tetragonal BaGe₃Pt (I4mm) by PBEsol => formation enthalpy -0.7 eV/atom
monoclinic Co₂La₃Ni₄ (C2/m) by PET-OMat-S (machine-learned potential) => formation enthalpy -0.2 eV/atom
monoclinic S₂SnSr (Cm) by MACE-MPA-0 (machine-learned potential) => formation enthalpy -1.3 eV/atom
tetragonal O₅PTa (P4/nmm) by PBEsol => formation enthalpy -2.7 eV/atom
ZrPbO4 (I41/a) by r²SCAN+rVV10 => formation enthalpy -2.4 eV/atom
trigonal GaRu₃Ti₂ (P-3m1) by rev-vdW-DF2 (remark: doubtful: it includes the strain energy of another functional's geometry) => formation enthalpy -0.7 eV/atom
rhombohedral AuCrTe₂ (R-3m) by optPBE-vdW (remark: doubtful: it includes the strain energy of another functional's geometry) => formation enthalpy -0.1 eV/atom
monoclinic Au₄Ba₂GeS₄Se₄Si (P2) by SCAN (remark: doubtful: it includes the strain energy of another functional's geometry) => formation enthalpy -0.9 eV/atom
tetragonal GeMg₄Rh₅ (P4/mmm) by BLYP (remark: doubtful: it includes the strain energy of another functional's geometry) => formation enthalpy -0.5 eV/atom
C₃GeTi₄ MAX phase by AM05 (remark: doubtful: it includes the strain energy of another functional's geometry) => formation enthalpy -0.9 eV/atom
monoclinic Au₈Mg₂Pd (C2/m) by mBEEF (remark: doubtful: it includes the strain energy of another functional's geometry) => formation enthalpy -0.4 eV/atom
monoclinic LaO₃Ti (C2/m) by r²SCAN => formation enthalpy -3.5 eV/atom